compound  symmetry  method  result
SrB2S3O13  Pnma  r2SCAN with spin–orbit coupling  valence-band spin splitting Δv 0.00 meV; VB spin-splitting coefficient α 0.00 eV Å; energy separation of the spin-split conduction bands 0.00 meV; linear spin-splitting coefficient of the conduction band 0.00 eV Å
LaY2In3Te6  C2/m  r2SCAN with spin–orbit coupling  valence-band spin splitting Δv 0.00 meV; VB spin-splitting coefficient α 0.00 eV Å; energy separation of the spin-split conduction bands 0.00 meV; linear spin-splitting coefficient of the conduction band 0.00 eV Å
C8H6AgF6N4P  Fdd2  r2SCAN with spin–orbit coupling  valence-band spin splitting Δv 22 meV; energy separation of the spin-split conduction bands 0.00 meV
Cs2KAg3As2  R-3m  r2SCAN with spin–orbit coupling  valence-band spin splitting Δv 0.00 meV; VB spin-splitting coefficient α 0.00 eV Å; energy separation of the spin-split conduction bands 0.00 meV; linear spin-splitting coefficient of the conduction band 0.00 eV Å
C18H10Cl2N4O4  P-1  r2SCAN with spin–orbit coupling  valence-band spin splitting Δv 0.00 meV; VB spin-splitting coefficient α 0.00 eV Å; energy separation of the spin-split conduction bands 0.00 meV; linear spin-splitting coefficient of the conduction band 0.00 eV Å
K2LiLaBr6  P21/c  r2SCAN with spin–orbit coupling  valence-band spin splitting Δv 0.00 meV; VB spin-splitting coefficient α 0.00 eV Å; energy separation of the spin-split conduction bands 0.00 meV; linear spin-splitting coefficient of the conduction band 0.00 eV Å
RbAu3S2  P-3m1  r2SCAN with spin–orbit coupling  valence-band spin splitting Δv 0.00 meV; VB spin-splitting coefficient α 0.00 eV Å; energy separation of the spin-split conduction bands 0.00 meV; linear spin-splitting coefficient of the conduction band 0.00 eV Å
C12H18ClIrO  P-1  r2SCAN with spin–orbit coupling  valence-band spin splitting Δv 0.00 meV; VB spin-splitting coefficient α 0.00 eV Å; energy separation of the spin-split conduction bands 0.00 meV; linear spin-splitting coefficient of the conduction band 0.00 eV Å
Li4RhSbO6  C2  r2SCAN with spin–orbit coupling  valence-band spin splitting Δv 15 meV; VB spin-splitting coefficient α 0.12 eV Å; energy separation of the spin-split conduction bands 16 meV
RbCaLaCl6  P-31c  r2SCAN with spin–orbit coupling  valence-band spin splitting Δv 0.00 meV; VB spin-splitting coefficient α 0.00 eV Å; energy separation of the spin-split conduction bands 0.00 meV; linear spin-splitting coefficient of the conduction band 0.00 eV Å
CsCdP3O9  Pnma  r2SCAN with spin–orbit coupling  valence-band spin splitting Δv 0.00 meV; VB spin-splitting coefficient α 0.00 eV Å; energy separation of the spin-split conduction bands 0.00 meV; linear spin-splitting coefficient of the conduction band 0.00 eV Å
Li5PaO5  C2/m  r2SCAN with spin–orbit coupling  valence-band spin splitting Δv 0.00 meV; VB spin-splitting coefficient α 0.00 eV Å; energy separation of the spin-split conduction bands 0.00 meV; linear spin-splitting coefficient of the conduction band 0.00 eV Å
Rb2CuBr5  I4mm  r2SCAN with spin–orbit coupling  valence-band spin splitting Δv 63 meV; VB spin-splitting coefficient α 0.32 eV Å; energy separation of the spin-split conduction bands 19 meV
ordered SrTe0.5Se2.5  P21212  r2SCAN with spin–orbit coupling  valence-band spin splitting Δv 5 meV; energy separation of the spin-split conduction bands 23 meV; linear spin-splitting coefficient of the conduction band 0.19 eV Å
Na2CaI2Br2  C2/m  r2SCAN with spin–orbit coupling  valence-band spin splitting Δv 0.00 meV; VB spin-splitting coefficient α 0.00 eV Å; energy separation of the spin-split conduction bands 0.00 meV; linear spin-splitting coefficient of the conduction band 0.00 eV Å
KTaSBr4  C2  r2SCAN with spin–orbit coupling  valence-band spin splitting Δv 31 meV; energy separation of the spin-split conduction bands 29 meV; linear spin-splitting coefficient of the conduction band 0.21 eV Å
Ag3NbF8  C222  r2SCAN with spin–orbit coupling  valence-band spin splitting Δv 18 meV; energy separation of the spin-split conduction bands 6 meV; linear spin-splitting coefficient of the conduction band 0.06 eV Å
Cs2KInSb2  Ibam  r2SCAN with spin–orbit coupling  valence-band spin splitting Δv 0.00 meV; VB spin-splitting coefficient α 0.00 eV Å; energy separation of the spin-split conduction bands 0.00 meV; linear spin-splitting coefficient of the conduction band 0.00 eV Å
C4H18B10N2  C2/c  r2SCAN with spin–orbit coupling  valence-band spin splitting Δv 0.00 meV; VB spin-splitting coefficient α 0.00 eV Å; energy separation of the spin-split conduction bands 0.00 meV; linear spin-splitting coefficient of the conduction band 0.00 eV Å
C10H13BiI2O2  C2/c  r2SCAN with spin–orbit coupling  valence-band spin splitting Δv 0.00 meV; VB spin-splitting coefficient α 0.00 eV Å; energy separation of the spin-split conduction bands 0.00 meV; linear spin-splitting coefficient of the conduction band 0.00 eV Å
Rb6Ta4S25  C2/c  r2SCAN with spin–orbit coupling  valence-band spin splitting Δv 0.00 meV; VB spin-splitting coefficient α 0.00 eV Å; energy separation of the spin-split conduction bands 0.00 meV; linear spin-splitting coefficient of the conduction band 0.00 eV Å
Ca(OH)Cl  P63mc  r2SCAN with spin–orbit coupling  valence-band spin splitting Δv 0.00 meV; energy separation of the spin-split conduction bands 0.00 meV
CsYBeTe3  Cmcm  r2SCAN with spin–orbit coupling  valence-band spin splitting Δv 0.00 meV; VB spin-splitting coefficient α 0.00 eV Å; energy separation of the spin-split conduction bands 0.00 meV; linear spin-splitting coefficient of the conduction band 0.00 eV Å
NaIn(TeO3)2  Pbca  r2SCAN with spin–orbit coupling  valence-band spin splitting Δv 0.00 meV; VB spin-splitting coefficient α 0.00 eV Å; energy separation of the spin-split conduction bands 0.00 meV; linear spin-splitting coefficient of the conduction band 0.00 eV Å
Tl2Ba4O6(CO3)  Cm  r2SCAN with spin–orbit coupling  valence-band spin splitting Δv 7 meV; VB spin-splitting coefficient α 0.10 eV Å; energy separation of the spin-split conduction bands 0.00 meV
SrSc2O4  Cmcm  r2SCAN with spin–orbit coupling  valence-band spin splitting Δv 0.00 meV; VB spin-splitting coefficient α 0.00 eV Å; energy separation of the spin-split conduction bands 0.00 meV; linear spin-splitting coefficient of the conduction band 0.00 eV Å
C12H18IN  P21  r2SCAN with spin–orbit coupling  valence-band spin splitting Δv 22 meV; VB spin-splitting coefficient α 0.08 eV Å; energy separation of the spin-split conduction bands 0.00 meV
HfCl2  P21/m  r2SCAN with spin–orbit coupling  valence-band spin splitting Δv 0.00 meV; VB spin-splitting coefficient α 0.00 eV Å; energy separation of the spin-split conduction bands 0.00 meV; linear spin-splitting coefficient of the conduction band 0.00 eV Å
TlIrCl6  C2  r2SCAN with spin–orbit coupling  valence-band spin splitting Δv 100 meV; energy separation of the spin-split conduction bands 35 meV; linear spin-splitting coefficient of the conduction band 0.26 eV Å
MgHSe  C2/m  r2SCAN with spin–orbit coupling  valence-band spin splitting Δv 0.00 meV; VB spin-splitting coefficient α 0.00 eV Å; energy separation of the spin-split conduction bands 0.00 meV; linear spin-splitting coefficient of the conduction band 0.00 eV Å
monoclinic Li2TiO3  -  r2SCAN with spin–orbit coupling  valence-band spin splitting Δv 0.00 meV; VB spin-splitting coefficient α 0.00 eV Å; energy separation of the spin-split conduction bands 0.00 meV; linear spin-splitting coefficient of the conduction band 0.00 eV Å
Li6Ni2O7  P-1  r2SCAN with spin–orbit coupling  valence-band spin splitting Δv 0.00 meV; VB spin-splitting coefficient α 0.00 eV Å; energy separation of the spin-split conduction bands 0.00 meV; linear spin-splitting coefficient of the conduction band 0.00 eV Å